{"formula": "monoclinic HfO2", "sg": "P21/c", "case": "Sn on Hf's site next to W on Hf's site", "xc": "DFT-HSE06", "defect magnetic moment μ in the q = +2 state [μ_B]": 0, "defect magnetic moment μ in the q = +1 state [μ_B]": 1, "defect magnetic moment μ in the q = 0 state [μ_B]": 2, "defect magnetic moment μ in the q = -2 state [μ_B]": 2}
{"formula": "quartz-type germanium(IV) oxide", "case": "hafnium–fluorine complex (Hf_Ge–F_O)", "xc": "DFT-HSE06", "defect magnetic moment μ in the q = +1 state [μ_B]": 0}
{"formula": "4H-carborundum", "case": "scandium–scandium complex (Sc_Si–Sc_Si)", "xc": "DFT-HSE06", "remark": "another spin is within 0.1 eV", "defect magnetic moment μ in the q = 0 state [μ_B]": 0}
{"formula": "cubic Y2O3", "sg": "Ia-3", "case": "Hf on Y's site next to a vacancy of Y", "xc": "DFT-HSE06", "remark": "the host may rearrange around Hf_Y–v_Y(+2)", "defect magnetic moment μ in the q = +2 state [μ_B]": 2}
{"formula": "cubic calcium difluoride", "case": "lanthanum dopant on a calcium site", "xc": "DFT-HSE06", "remark": "the host may rearrange around La_Ca(-2); some electrons of La_Ca(-2) may be the host's own; a lower state of La_Ca(-2) may be missing", "defect magnetic moment μ in the q = -2 state [μ_B]": 1}
{"formula": "zincblende indium monophosphide", "sg": "No. 216", "case": "vacancy–silicon complex (V_In–Si_In)", "xc": "DFT-HSE06", "remark": "Si_In–v_In can rearrange into a lower defect; another spin is within 0.1 eV", "defect magnetic moment μ in the q = 0 state [μ_B]": 2}
{"formula": "wurtzite gallium mononitride", "case": "manganese dopant on a gallium site", "xc": "DFT-HSE06", "defect magnetic moment μ in the q = +2 state [μ_B]": 2, "defect magnetic moment μ in the q = +1 state [μ_B]": 3, "defect magnetic moment μ in the q = 0 state [μ_B]": 4, "defect magnetic moment μ in the q = -1 state [μ_B]": 5}
{"formula": "A-lanthanum sesquioxide", "case": "hydrogen–hafnium complex (Hᵢ–Hf_La)", "xc": "DFT-HSE06", "defect magnetic moment μ in the q = +2 state [μ_B]": 0, "defect magnetic moment μ in the q = 0 state [μ_B]": 0}
{"formula": "diamond cubic elemental silicon", "case": "lithium–platinum complex (Liᵢ–Pt_Si)", "xc": "DFT-HSE06", "remark": "another spin is within 0.1 eV", "defect magnetic moment μ in the q = +1 state [μ_B]": 0, "defect magnetic moment μ in the q = 0 state [μ_B]": 1, "defect magnetic moment μ in the q = -1 state [μ_B]": 2}
{"formula": "alpha-quartz silicon(IV) oxide", "sg": "No. 154", "case": "zirconium–sulfur complex (Zr_Si–S_O)", "xc": "DFT-HSE06", "remark": "S_O–Zr_Si(+3) may not be converged", "defect magnetic moment μ in the q = +3 state [μ_B]": 1}
{"formula": "monoclinic hafnium zirconate (HfZrO₄)", "sg": "No. 7", "case": "vacancy–yttrium complex (V_O–Y_Zr), ordered alloy structure", "xc": "DFT-HSE06", "defect magnetic moment μ in the q = +2 state [μ_B]": 1, "defect magnetic moment μ in the q = +1 state [μ_B]": 0, "defect magnetic moment μ in the q = 0 state [μ_B]": 1, "defect magnetic moment μ in the q = -1 state [μ_B]": 0, "defect magnetic moment μ in the q = -3 state [μ_B]": 0}
{"formula": "beta-gallium sesquioxide", "case": "lithium–sulfur complex (Liᵢ–S_O)", "xc": "DFT-HSE06", "defect magnetic moment μ in the q = +3 state [μ_B]": 0, "defect magnetic moment μ in the q = +1 state [μ_B]": 0}
{"formula": "monoclinic indium gallium zinc oxide (InGaZnO₄)", "sg": "No. 10", "case": "fluorine–hafnium complex (Fᵢ–Hf_In), ordered alloy structure", "xc": "DFT-HSE06", "remark": "Hf_In–F_i can rearrange into a lower defect", "defect magnetic moment μ in the q = 0 state [μ_B]": 0}
{"formula": "CuAu-I ordered InGaAs₂", "sg": "No. 115", "case": "vacancy–sulfur complex (V_In–S_As), ordered alloy structure", "xc": "DFT-HSE06", "defect magnetic moment μ in the q = -1 state [μ_B]": 1, "defect magnetic moment μ in the q = -2 state [μ_B]": 0}
{"formula": "w-aluminium nitride", "case": "hydrogen–lithium complex (Hᵢ–Li_Al)", "xc": "DFT-HSE06", "defect magnetic moment μ in the q = 0 state [μ_B]": 1, "defect magnetic moment μ in the q = -1 state [μ_B]": 0, "defect magnetic moment μ in the q = -3 state [μ_B]": 0}
{"formula": "wurtzite ZnO", "sg": "P63mc", "case": "N on O's site next to Sn on Zn's site", "xc": "DFT-HSE06", "defect magnetic moment μ in the q = +1 state [μ_B]": 0}